Computed values

the gas-phase protolysis WOF3I + HI → WOF2I2 + HF / ωB97X-D3(BJ) / length of the reacting W–F bond in the first reactant: 1.85 Å / MBO(W–F) for the reacting bond in the first reactant: 1.02 / Hirshfeld atomic charge on tungsten in reactant 1: 0.86 e / r(H-I) for the reacting bond of reactant 2: 1.61 Å / Mayer bond index for the H-I bond that reacts in the second reactant: 0.99
the transition state of the gas-phase ligand exchange WF6 + GeH4 → WHF5 + GeH3F, singlet path / ωB97X-D3(BJ) / W···F separation in the bond undergoing cleavage: 2.06 Å / Mayer bond order of the breaking W–F bond: 0.56 / Ge···H separation in the bond undergoing cleavage: 1.79 Å / Mayer bond order of the breaking Ge–H bond: 0.35 / W···H separation in the nascent bond: 1.79 Å / Mayer bond index for the forming W-H bond: 0.57
post-reaction complex for the gas-phase ligand metathesis WO(CH3)2F2 + Al(CH3)3 → WO(CH3)3F + Al(CH3)2F, total electron spin 0 / ωB97X-V / tungsten–fluorine distance for the bond that the reaction cleaves: 2.31 Å / MBO(W–F) for the bond broken during the reaction: 0.23 / aluminum–carbon distance for the bond that the reaction cleaves: 3.53 Å / MBO(Al–C) for the bond broken during the reaction: 0.00 / W-C internuclear distance for the bond formed in going from reactants to products: 2.11 Å / Mayer bond index of the W-C bond that the reaction creates: 1.11
saddle point for the gas-phase W(OH)2F4 + H2O → W(OH)3F3 + HF protonolysis reaction, on the S = 0 spin surface / ωB97X-D3(BJ) / W···F separation in the bond undergoing cleavage: 2.23 Å / Mayer bond order of the breaking W–F bond: 0.42 / H···O separation in the bond undergoing cleavage: 1.28 Å / Mayer bond order of the breaking H–O bond: 0.35 / W···O separation in the nascent bond: 2.04 Å / Mayer bond index for the forming W-O bond: 0.79